First-principles data

indium gallium zinc oxide (InGaZnO4) in #10, substitutional nitrogen impurity at the oxygen site (NO), Ga and Zn ordered in rows, charge -1, on the O site with 2 Ga at 1.90 Å and 2 Zn at 1.99 to 2.34 Å, atom: Ga with 1 N at 1.87 Å and 4 O at 1.90 to 2.34 Å, 1.9 Å from the defect by PBEsol ΔSCF on r2SCAN geometries (remark: such values missed their lab check, which had only other elements) => core-level Ga 2p binding-energy shift (relative to the perfect crystal) -0.76 eV